Simulation summary

According to r²SCAN+rVV10, the reaction Ge-S + HBr → Ge-Br + H-S of one molecule with one Ge-S bond in amorphous phase of GeS2 (at one 2.22 Å bond picked as typical, with the attacked Ge bonded to 4 S, and the leaving S to 2 Ge at an angle of 106° to the bond) (remark: a learned potential made the glass; the highest of 2 saddles) has a zero-point correction to the transition-state energy (relative to the free gas and the empty glass) of 0.03 eV.